Computed values

When ScCoNi2B2 (Cccm) is calculated with MS-B86bl (remark: doubtful: the cell and its end members may not have kept one structure), the energy of mixing from ScCo3B2 and ScNi3B2 in the P6/mmm structure is -19.41 meV/atom.